[DFT (PBE)] PbSnCl4, sheet, +4% uniaxial strain along a shortest lattice vector: transverse strain in the plane = -1.041 %
[DFT (PBE)] As4P3Br3, free-standing 2D crystal, +2.4% uniaxial strain along a shortest lattice vector: transverse strain in the plane = -0.210 %